Simulation summary

Formula & Space group & Case & Theory & Remark & Result \\
\hline
monoclinic gallium sesquioxide & - & Zn incorporated on the Ga sublattice, charge 0, spin 1/2, on the Ga site with 4 O at a mean 1.84 Å, about Cs symmetry, nucleus: O with 1 Zn at 2.02 Å and 2 Ga at 2.04 to 2.05 Å, with the most spin & DD-PBE0 on HSE06 geometries & - & ¹⁷O isotropic hyperfine coupling constant -53.4 MHz; ¹⁷O dipolar hyperfine coupling T (A∥ = a_iso + 2T) -130 MHz; electric quadrupole interaction constant eQV_zz/h of O-17 -13.9 MHz; site spin magnetisation (Voronoi-cell integration) 0.883 electrons \\
rutile TiO2 & P42/mnm & interstitial H next to interstitial H, charge +1, spin 1/2, about C1 symmetry, nucleus: O with 3 Ti at 1.85 to 2.04 Å, 2.04 Å from the atom with the most spin & HSE06 & this charge is never the stable one & ¹⁷O isotropic hyperfine coupling constant 5.84 MHz; ¹⁷O dipolar hyperfine coupling T (A∥ = a_iso + 2T) -2.87 MHz; site spin magnetisation (Voronoi-cell integration) 0.015 electrons; s-orbital spin population in the atom's PAW sphere -0.001 electrons; Np↑ − Np↓ in the atom's PAW sphere -0.007 electrons \\
quartz (silicon(IV) oxide) & P3221, trigonal & missing O atom adjacent to As incorporated on the Si sublattice, charge 0, spin 1/2, about C1 symmetry, nucleus: O with 1 Si at 1.60 Å and 1 As at 1.78 Å, 4.56 Å from the atom with the most spin & HSE06 & - & ¹⁷O isotropic hyperfine coupling constant -95.3 MHz; ¹⁷O dipolar hyperfine coupling T (A∥ = a_iso + 2T) -11.9 MHz; electric quadrupole interaction constant eQV_zz/h of O-17 -6.68 MHz; EFG asymmetry parameter η 0.33; site spin magnetisation (Voronoi-cell integration) 0.074 electrons; s-orbital spin population in the atom's PAW sphere 0.011 electrons \\
monoclinic hafnium(IV) oxide & - & B interstitial defect, charge +2, spin 1/2, about C1 symmetry, nucleus: O with 4 Hf at 2.08 to 2.27 Å, 2.43 Å from the atom with the most spin & DD-PBE0 on HSE06 geometries & this charge is never the stable one & ¹⁷O isotropic hyperfine coupling constant -34.6 MHz; ¹⁷O dipolar hyperfine coupling T (A∥ = a_iso + 2T) -7.47 MHz; electric quadrupole interaction constant eQV_zz/h of O-17 -1.31 MHz; site spin magnetisation (Voronoi-cell integration) 0.061 electrons \\
α-Al2O3 & R-3c & C on Al's site next to a vacancy of Al, charge +3, spin 5/2, about C1 symmetry, nucleus: O with 3 Al at 1.86 to 1.94 Å, 4.12 Å from the atom with the most spin, mean of 2 alike & PBEsol on HSE06 geometries & - & ¹⁷O isotropic hyperfine coupling constant -4.89 MHz; ¹⁷O dipolar hyperfine coupling T (A∥ = a_iso + 2T) -17.5 MHz; electric quadrupole interaction constant eQV_zz/h of O-17 -8.38 MHz; site spin magnetisation (Voronoi-cell integration) 0.578 electrons \\
rutile GeO2 & P42/mnm & vacancy of O, charge +1, spin 1/2, about C2v symmetry, nucleus: O with 3 Ge at 1.88 to 1.90 Å, 1.9 Å from the atom with the most spin, mean of 4 alike & r²SCAN on HSE06 geometries & this charge is never the stable one; in a test radical the isotropic part was over 25% off the all-electron value & ¹⁷O isotropic hyperfine coupling constant -44.9 MHz; ¹⁷O dipolar hyperfine coupling T (A∥ = a_iso + 2T) -5.22 MHz \\
monoclinic hafnium zirconate (HfZrO4) & Pc, monoclinic & missing O atom adjacent to C incorporated on the O sublattice, polar orthorhombic phase, Hf and Zr in alternate (001) planes, charge +3, spin 1/2, on the O site with 1 Hf and 2 Zr at a mean 2.11 Å and the O site with 2 Hf and 1 Zr at a mean 2.11 Å, about C1 symmetry, nucleus: O with 2 Hf at 2.08 to 2.22 Å and 2 Zr at 2.14 to 2.25 Å, 4.23 Å from the atom with the most spin & DD-PBE0 on HSE06 geometries & - & ¹⁷O isotropic hyperfine coupling constant -8.28 MHz; ¹⁷O dipolar hyperfine coupling T (A∥ = a_iso + 2T) -3.32 MHz; electric quadrupole interaction constant eQV_zz/h of O-17 -1.40 MHz; site spin magnetisation (Voronoi-cell integration) 0.019 electrons \\
bixbyite diindium trioxide & Ia-3, cubic & Cu incorporated on the In sublattice, charge -1, spin 1/2, on the In site with 6 O at a mean 2.19 Å, about C2 symmetry, nucleus: O with 1 Cu at 1.99 Å and 3 In at 2.18 to 2.21 Å, 1.99 Å from the atom with the most spin, mean of 2 alike & r²SCAN on HSE06 geometries & in a test radical the isotropic part was over 25% off the all-electron value & ¹⁷O isotropic hyperfine coupling constant -49.4 MHz; ¹⁷O dipolar hyperfine coupling T (A∥ = a_iso + 2T) -14.9 MHz \\
monoclinic indium gallium zinc oxide (InGaZnO4) & P2/m, monoclinic & Zn antisite on the In site, Ga and Zn ordered in rows, charge 0, spin 1/2, on the In site with 6 O at a mean 2.19 Å, about C2h symmetry, nucleus: O with 2 Zn at 2.00 to 2.04 Å and 2 In at 2.18 Å, with the most spin, mean of 4 alike & HSE06 & - & ¹⁷O isotropic hyperfine coupling constant -23.7 MHz; ¹⁷O dipolar hyperfine coupling T (A∥ = a_iso + 2T) -31.8 MHz; electric quadrupole interaction constant eQV_zz/h of O-17 -3.72 MHz; EFG asymmetry parameter η 0.10; site spin magnetisation (Voronoi-cell integration) 0.196 electrons; s-orbital spin population in the atom's PAW sphere 0.004 electrons \\
wurtzite ZnO & P63mc & vacancy of O, charge +1, spin 1/2, about C3v symmetry, nucleus: O with 4 Zn at 1.97 Å, 4.9 Å from the atom with the most spin, mean of 6 alike & PBEsol on HSE06 geometries & this charge is never the stable one & ¹⁷O isotropic hyperfine coupling constant -2.17 MHz; ¹⁷O dipolar hyperfine coupling T (A∥ = a_iso + 2T) -0.31 MHz; electric quadrupole interaction constant eQV_zz/h of O-17 0.03 MHz; site spin magnetisation (Voronoi-cell integration) 0.003 electrons \\
monoclinic zirconium(IV) oxide & - & Fe incorporated on the Zr sublattice, charge +1, spin 5/2, about C1 symmetry, nucleus: O with 1 Fe at 1.97 Å and 3 Zr at 2.21 to 2.36 Å, 1.97 Å from the atom with the most spin & r²SCAN on HSE06 geometries & in a test radical the isotropic part was over 25% off the all-electron value & ¹⁷O isotropic hyperfine coupling constant -3.52 MHz; ¹⁷O dipolar hyperfine coupling T (A∥ = a_iso + 2T) 1.24 MHz \\
hafnon (hafnium(IV) silicate) & - & missing Hf atom, charge +2, spin 1, about C2 symmetry, nucleus: O with 1 Si at 1.70 Å and 1 Hf at 2.34 Å, with the most spin, mean of 2 alike & HSE06 & the state is in doubt & ¹⁷O isotropic hyperfine coupling constant -21.9 MHz; ¹⁷O dipolar hyperfine coupling T (A∥ = a_iso + 2T) -65.2 MHz; electric quadrupole interaction constant eQV_zz/h of O-17 -14.4 MHz; EFG asymmetry parameter η 0.34; site spin magnetisation (Voronoi-cell integration) 0.876 electrons; s-orbital spin population in the atom's PAW sphere 0.012 electrons \\
cubic yttrium sesquioxide & Ia-3, cubic & O self-interstitial, charge +1, spin 1/2, about C1 symmetry, nucleus: O with 4 Y at 2.25 to 2.32 Å, 2.75 Å from the atom with the most spin & r²SCAN on HSE06 geometries & in a test radical the isotropic part was over 25% off the all-electron value & ¹⁷O isotropic hyperfine coupling constant -3.68 MHz; ¹⁷O dipolar hyperfine coupling T (A∥ = a_iso + 2T) -5.84 MHz \\